α-cristobalite SiO₂ (101) with silanol number αOH = 4.9 nm⁻² (single silanols), surface O atom (bonded to Si, and to Al of the adsorbate; 0.3 Å below the adsorbate-free surface's top heavy atom) beside the adsorbed product of the step O-AlMe2* + NH3 → O-AlMe(NH2)* + CH4 (earlier: AlMe3 monomer binds at O-H and loses Me as CH4), adsorbate coverage of 0.61 per nm² / r²SCAN+rVV10 (remark: the product may have lower forms) / bond length O-Si 1.59 Å / bond length O-Al (to the adsorbate) 1.73 Å